Formula  Symmetry  Case  Functional  Result
Zr3Ti2Zn  P4/mmm  (110) surface, 8.6 Å film  PET-MAD-S 1.6 (machine-learned potential)  surface energy γ 1.74 J/m2
Nb₃WMo₂  Cm, no. 8  (0 1 0) slab, film thickness 9.6 Å  r2SCAN  mean distance to the closest neighbouring atom 2.633 angstrom; film thickness measured between the outermost atomic centers 8.124 angstrom; shortest interatomic distance 2.466 angstrom
Sr₂MgAl₇  P4̄m2, no. 115  substitutional silicon on the aluminum site (Si_{Al}) (site 3 of 5), 1/28 substitution  PET-OMAD-S (machine-learned potential)  substitutional energy 0.11 eV
Li2PdTeO6  R3  neutral Te interstitial, 40-atom cell, from the pure elements  r2SCAN  E_form 2.07 eV
LaYAgZn  F-43m  (110) surface, 15.5 Å film  HSE06  work function φ 3.19 eV
TaAs₂  C2/m, no. 12  neutral phosphorus interstitial (Pᵢ), arsenic-rich, 36 atoms/cell  r2SCAN+D3(BJ)-ATM  E_form 4.58 eV
Mg₃Zr₄  P6₃/m, no. 176  (0001) slab, film thickness 7.5 Å  mBEEF  electronic density of states near the Fermi level (within about 0.2 eV) 1.036 states/eV per atom
Cr₂Te₂BrI  -  substitutional titanium on the chromium site (Ti_{Cr}) (next to 2 Br and 4 Te) in a sheet, 1/12 substitution  optPBE-vdW  electronic density of states near the Fermi level (within about 0.4 eV) 0.280 states/eV per atom; spin polarization near EF 73.18 %; net magnetic moment of the simulation cell (spin only) 34.23 μB; largest local magnetic moment (spin contribution) 3.086 μB